trirutile-type Bi2MgO6, (001) plane strained biaxially by +1%; r2SCAN meta-GGA (remark: without LO-TO splitting); highest Γ-point phonon frequency 660 cm^-1
anti-CdI2-type dititanium oxide (P-3m1, no. 164), +2% axial strain along [1-100] at fixed cross-section; GFN1-xTB (tight binding) (remark: without LO-TO splitting); highest Γ-point phonon frequency 338 cm^-1